DFT results

| formula | symmetry | system | method | remark | result |
|---|---|---|---|---|---|
| HfCdS<sub>3</sub> | R-3 | - | Meep, on r2SCAN with the gap of HSE06 | - | wire-grid polarisation extinction ratio for 193 nm light 37.8 dB; wire-grid polarizer transmittance at 193 nm 25 % |
| Ge3SiH4 | P3m1 | - | Meep, on r2SCAN+rVV10 with the gap of HSE06 | - | wire-grid polarisation extinction ratio for 193 nm light 27.5 dB; wire-grid polarizer transmittance at 193 nm 28 % |
| Bi<sub>5</sub>Sn<sub>2</sub>In<sub>5</sub> | C2/m | - | Meep, on r2SCAN+rVV10 | - | wire-grid polarisation extinction ratio for 193 nm light 3.1 dB; wire-grid polarizer transmittance at 193 nm 28 % |
| stibiotantalite (TaSbO<sub>4</sub>) | - | gap: HSE06, wavelength: 193, period: 100, width: 30, height: 150 | an index that was given by hand | with an index that was given by hand | wire-grid polarisation extinction ratio for 193 nm light 59.5 dB; wire-grid polarizer transmittance at 193 nm 28 %; film refractive index at 193 nm 2.21; 193 nm k value of the film 1.18 |
| Nb<sub>2</sub>Ta<sub>2</sub>SnTi<sub>3</sub>Al<sub>4</sub>O<sub>24</sub> | Pm | - | Meep, on r2SCAN with the gap of HSE06 | - | wire-grid polarisation extinction ratio for 193 nm light 43.2 dB; wire-grid polarizer transmittance at 193 nm 27 % |
| GaNiO<sub>3</sub> | P-1 | - | Meep, on r2SCAN+U with the gap of HSE06 | - | wire-grid polarisation extinction ratio for 193 nm light 14.3 dB; wire-grid polarizer transmittance at 193 nm 30 % |
| CsSrInS3 | Cmcm | - | Meep, on r2SCAN with the gap of HSE06 | - | wire-grid polarisation extinction ratio for 193 nm light 38.9 dB; wire-grid polarizer transmittance at 193 nm 26 % |
| NiSr<sub>2</sub>H<sub>6</sub> | Cmce | - | Meep, on r2SCAN with the gap of HSE06 | - | wire-grid polarisation extinction ratio for 193 nm light 24.4 dB; wire-grid polarizer transmittance at 193 nm 33 % |
| orthorhombic ZnSnN2 | Pna21 | - | Meep, on r2SCAN with the gap of HSE06 | - | wire-grid polarisation extinction ratio for 193 nm light 35.3 dB; wire-grid polarizer transmittance at 193 nm 27 % |
| GeSeS | I2<sub>1</sub>2<sub>1</sub>2<sub>1</sub> | - | Meep, on r2SCAN with the gap of HSE06 | - | wire-grid polarisation extinction ratio for 193 nm light 27.1 dB; wire-grid polarizer transmittance at 193 nm 28 % |
| ThNdSbS | R3m | gap: HSE06, wavelength: 193, period: 100, width: 30, height: 150 | Meep, on r2SCAN | - | wire-grid polarisation extinction ratio for 193 nm light 25.2 dB; wire-grid polarizer transmittance at 193 nm 29 % |
| Nb<sub>2</sub>Cu<sub>3</sub>O<sub>8</sub> | P-1 | - | Meep, on r2SCAN+U with the gap of HSE06 | - | wire-grid polarisation extinction ratio for 193 nm light 37.3 dB; wire-grid polarizer transmittance at 193 nm 22 % |